[GGA-PBEsol] Mn2 O6 Sn1 Zn1 (R3): net magnetization = 0.80 Bohr magnetons per atom